Calculated properties

[DFT (r2SCAN)] TiRuSi (Pnma), Ge-on-Si substitution (GeSi), substituted fraction x = 1/8: substitution energy = 0.67 eV